a free-standing (210) film of 8 cation layers cut from antipolar orthorhombic (Pbca) Hf0.5Zr0.5O2, indexed on a 10.0 × 5.2 × 5.1 Å cell, Hf and Zr in alternate planes, with 3 H2O taken up on each face per 73 Å² cell / r2SCAN+rVV10 (remark: not checked against measurements; sensitive to the arrangement of H) / cation layer 1–2 spacing change vs. bulk (layer 1 on the higher-E_vac side) -2.7 % / cation layer 2–3 spacing change vs. bulk (layer 1 on the higher-E_vac side) 1.1 % / cation layer 3–4 spacing change vs. bulk (layer 1 on the higher-E_vac side) -0.6 % / cation layer 4–5 spacing change vs. bulk (layer 1 on the higher-E_vac side) 0.5 % / cation layer 5–6 spacing change vs. bulk (layer 1 on the higher-E_vac side) -0.6 % / cation layer 6–7 spacing change vs. bulk (layer 1 on the higher-E_vac side) 1.1 %